* ScHf5N5 (P-1), Se substituting for N (site 1 of 3), 1 in 15: DFT-HSE06 average DOS within approximately ±0.4 eV of the Fermi level 0.271 states/eV per atom
* ZrPd2Si2 (Cmc21), Pd_Si^0 center (5-fold site), 30 atoms/cell: r2SCAN+D3(BJ)-ATM average DOS within approximately ±0.4 eV of the Fermi level 0.443 states/eV per atom
* Mg7Pt2Au2 (Imm2), Li substituting for Mg (next to 1 Au, 8 Mg and 3 Pt), 2.86% Li: DFT-PBEsol average DOS within approximately ±0.4 eV of the Fermi level 0.344 states/eV per atom
* Sr2MgPd3Ge4 (P-4m2), Mg_Pd^0 center (5-fold site), 30 atoms/cell: BEEF-vdW average DOS within approximately ±0.4 eV of the Fermi level 0.469 states/eV per atom
* IrPt3 (Pm-3m), Rh_Ir center, substitution level 1/8: DFT-PBEsol average DOS within approximately ±0.4 eV of the Fermi level 1.418 states/eV per atom
* UFe2P2 (I4/mmm): DFT-PBEsol average DOS within approximately ±0.4 eV of the Fermi level 1.480 states/eV per atom, spin polarisation of the electronic states near the Fermi level 9.33 %, highest spin magnetic moment among all atomic sites 0.257 Bohr magnetons
* Zr5ZnSn3 (P63/mcm), Au_Zn center, substitution level 1/4: HSE03 average DOS within approximately ±0.4 eV of the Fermi level 0.634 states/eV per atom
* BaCuSi (P-6m2): DFT-HSE06 average DOS within approximately ±0.4 eV of the Fermi level 0.581 states/eV per atom